Computed values

a-InGaZnO₄, O atom (neighbours In at 2.05 Å (which has 5 O), In at 2.06 Å (5 O), In at 2.19 Å (6 O)), non-defective cell, melt-quench realization 4, spectrum broadened by 1 eV, photon energies calibrated using the experimental ZnO peak by r2SCAN with half a core hole (remark: not checked against measurements; a learned potential made the glass) -> oxygen K-edge photoabsorption cross section at peak 1 of 2 0.99 Mb, O K-edge XANES peak height (absolute cross section, 2nd of 2 peaks) 0.92 Mb